{"formula": "CH3O adsorbed on O-precovered Mo(110) with 10.7 O atoms per nm²", "case": "A = 1.12 nm²", "xc": "rev-vdW-DF2", "remark": "the layer rearranges into a lower form than its reference; the layer has a lower arrangement that the search missed", "nearest surface Mo distance from adsorbate O [Å]": 2.09, "C–H bond length in the adsorbate [Å]": 1.10, "C–O bond length in the adsorbate [Å]": 1.45}